Computed values

When tetragonal As4CuMgSn2 (I-4) is calculated with r2SCAN+rVV10, the density of states at the Fermi energy including spin-orbit interaction is 0.43 per eV per atom. We ran r²SCAN on tetragonal AuBa2Ga4Pd3 (P-4m2) and found that its density of states at the Fermi energy including spin-orbit interaction is 0.52 per eV per atom. When PdSbAs2 (C2/m) is calculated with r²SCAN, the density of states at the Fermi energy including spin-orbit interaction is 0.34 per eV per atom. When YPt10Bi (Pmmm) is calculated with r²SCAN, the density of states at the Fermi energy including spin-orbit interaction is 0.69 per eV per atom. We ran r²SCAN on hexagonal CdCeTl (P63/mmc) and found that its density of states at the Fermi energy including spin-orbit interaction is 0.53 per eV per atom. We ran r²SCAN on monoclinic Mn2Pd5Pt5 (C2/m) and found that its density of states at the Fermi energy including spin-orbit interaction is 0.87 per eV per atom. We ran r²SCAN on orthorhombic Ta3W (Immm) and found that its density of states at the Fermi energy including spin-orbit interaction is 0.89 per eV per atom and its cohesive energy including spin-orbit coupling is 7.60 eV/atom. When Sc3CoAu2 (P4/mmm) is calculated with r²SCAN, the density of states at the Fermi energy including spin-orbit interaction is 0.53 per eV per atom. When orthorhombic La2NiPt (Amm2) is calculated with r²SCAN, the density of states at the Fermi energy including spin-orbit interaction is 0.74 per eV per atom and the cohesive energy including spin-orbit coupling is 5.10 eV/atom. We ran r²SCAN on monoclinic AsBiCo (P21/c) and found that its density of states at the Fermi energy including spin-orbit interaction is 0.09 per eV per atom. When monoclinic O6SbTc2 (C2/c) is calculated with r²SCAN, the density of states at the Fermi energy including spin-orbit interaction is 0.12 per eV per atom. When Rh7Sn3B2 (Cmmm) is calculated with r²SCAN, the density of states at the Fermi energy including spin-orbit interaction is 0.32 per eV per atom.